Calculated properties

Calculations on the transition state of the gas-phase oxidative addition Pt(CH3)2(cod) + PH3 → PtH(CH3)2(PH2)(cod) (singlet path; cod: 1,5-cyclooctadiene) with ωB97X-D3(BJ) yield a breaking phosphorus–hydrogen bond distance of 1.67 Å, a bond order (Mayer) of the P–H bond undergoing cleavage of 0.54, a length of the forming Pt–P bond of 2.49 Å, a Mayer's bond order for the nascent platinum-phosphorus bond of 0.53, a length of the forming Pt–H bond of 1.70 Å and a Mayer's bond order for the nascent platinum-hydrogen bond of 0.42.
Calculations on the gas-phase oxidative addition Rh(C2H4)(acac) + PH3 → RhH(C2H4)(acac)(PH2) (acac: acetylacetonate) with ωB97X-D3(BJ) (remark: the bond is only partly broken in the product) yield a P–H distance in the product (broken bond) of 1.68 Å, a MBO(P···H) for the cleaved bond in the product of 0.50, a Rh–P internuclear separation for the product's new bond of 2.31 Å, a BO_Mayer(Rh–P) of the new bond in the product of 0.75, a Rh–H internuclear separation for the product's new bond of 1.60 Å and a BO_Mayer(Rh–H) of the new bond in the product of 0.50.
Calculations on the oxidative addition reaction PtCl2(CO) + PH3 → PtH(PH2)Cl2(CO) in the gas phase with ωB97X-D3(BJ) (remark: a species has a lower, rearranged form; the bond is only partly broken in the product) yield a P–H distance in the product (broken bond) of 1.63 Å, a MBO(P···H) for the cleaved bond in the product of 0.53, a Pt–P internuclear separation for the product's new bond of 2.41 Å, a BO_Mayer(Pt–P) of the new bond in the product of 0.59, a Pt–H internuclear separation for the product's new bond of 1.67 Å and a BO_Mayer(Pt–H) of the new bond in the product of 0.43.